DFT results

* Te₂V₃ in No. 139, neutral vanadium-site vacancy (v_V) (9-fold site), 25-site supercell: r²SCAN+D3(BJ) N(E) within ~0.4 eV of EF 0.728 states/eV per atom
* Al₉GaMn₃ in No. 12, middle pair: PBEsol N(E) within ~0.4 eV of EF 0.522 states/eV per atom, spin polarisation of the electronic states near the Fermi level 8.55 %, net spin magnetization integrated over the cell 3.922 μB, highest spin moment of any atom 0.789 μB, pair binding energy (negative = bound) 0.003 eV
* AsCu₃S₄ in No. 215: vdW-DF-C09 N(E) within ~0.4 eV of EF 0.391 states/eV per atom
* Ca₂Cu₉Y in No. 12, neutral Ca-site vacancy (V_Ca), 36-site supercell: HSE06 N(E) within ~0.4 eV of EF 0.340 states/eV per atom
* S₂SbSc₄ in No. 63: HSE06 N(E) within ~0.4 eV of EF 0.397 states/eV per atom
* Hf₄SSe₃Te₄ in No. 6, neutral Se-site vacancy (V_Se) (site 2 of 3), 24-site supercell: HSE06+D3(BJ) N(E) within ~0.4 eV of EF 0.218 states/eV per atom
* AlCuIrTi in No. 216, Co-for-Ir substitution (Co_Ir), sublattice concentration 1/8: AM05 N(E) within ~0.4 eV of EF 0.663 states/eV per atom
* Au₃Yb₇ in No. 186, Ca-for-Yb substitution (Ca_Yb) (site 1 of 3), sublattice concentration 1/28: PBEsol N(E) within ~0.4 eV of EF 6.377 states/eV per atom
* Ge₂Hf₃ in No. 127, Sb-for-Hf substitution (Sb_Hf) (4-fold site), sublattice concentration 1/18: HSE06 N(E) within ~0.4 eV of EF 0.414 states/eV per atom
* AuCuGe₂La in No. 119, neutral La self-interstitial (Laᵢ), 25-site supercell: r²SCAN N(E) within ~0.4 eV of EF 0.304 states/eV per atom
* BCo₄La in No. 191, Y-for-La substitution (Y_La) (18-fold site), sublattice concentration 1/6: HSE03 N(E) within ~0.4 eV of EF 0.435 states/eV per atom, spin polarisation of the electronic states near the Fermi level -27.12 %, net spin magnetization integrated over the cell 29.9 μB, highest spin moment of any atom 1.946 μB
* Fe₂O₆ScSn in No. 146: r²SCAN (remark: doubtful) N(E) within ~0.4 eV of EF 0.433 states/eV per atom
* Ga₃LaMg₄ in No. 123, neutral Ga-site vacancy (V_Ga) (8-fold site), 32-site supercell: r²SCAN N(E) within ~0.4 eV of EF 0.344 states/eV per atom
* Au₂CaMg₂ in No. 123: optPBE-vdW N(E) within ~0.4 eV of EF 0.463 states/eV per atom
* CrS₆V₂ in No. 2: LDA N(E) within ~0.4 eV of EF 0.574 states/eV per atom, spin polarisation of the electronic states near the Fermi level -9.43 %, highest spin moment of any atom 1.999 μB
* IrRhY₂ in No. 225, Ni-for-Ir substitution (Ni_Ir), sublattice concentration 1/8: r²SCAN N(E) within ~0.4 eV of EF 0.406 states/eV per atom